Computed values

compound	symmetry	functional	result
Zr2ZnSi	P21/m	DFT (r2SCAN)	mean atoms-in-molecules (AIM) basin volume for Zr 15.9 Å3; mean atoms-in-molecules (AIM) basin volume for Zn 19.4 Å3; mean atoms-in-molecules (AIM) basin volume for Si 22.4 Å3
CsEuAt3	Cmcm, #63	r2SCAN+rVV10	mean atoms-in-molecules (AIM) basin volume for Cs 40.7 Å3; mean atoms-in-molecules (AIM) basin volume for Eu 23.1 Å3; mean atoms-in-molecules (AIM) basin volume for At 60.0 Å3